Calculated properties

Formula	Symmetry	Case	Theory	Remark	on-site spring constant k_min of platinum in the most compliant direction [eV/Å²]	Middle eigenvalue of the on-site force-constant matrix of Pt [eV/Å²]	on-site force constant of Pt along the stiffest direction [eV/Å²]
rhombohedral ZnInGaO4	R3m	Pt_{Zn} center, ordered structure, charge state +2, 2 unpaired electrons	PBEsol	its small supercell probably lowers the symmetry	16.0	17.3	34.1